DFT results

r2SCAN gives an O atom (bonded to 1 In, 1 Ga and 1 Zn; to 1 In, 1 Ga and 2 Zn without the defect; 3.01 Å from the defect) at interstitial H (charge -1; as H on metal; nearest metals Ga at 1.6 Å, Zn at 1.8 Å, Zn at 2.9 Å, Zn at 3.2 Å and Zn at 3.3 Å) in amorphous InGaZnO$_4$ (remark: not checked against measurements; a learned potential made the glass; the structure isn't a minimum in HSE06; usually not the lowest form at this charge; without the cell's charged background, about 0.2 eV higher per unit of positive charge; with the core hole its sign may differ) an O 1s binding energy shift in the initial-state approximation, relative to the O mean in the pristine film of 0.21 eV and a change in the atom's initial-state O 1s binding energy on introducing the defect of -0.58 eV.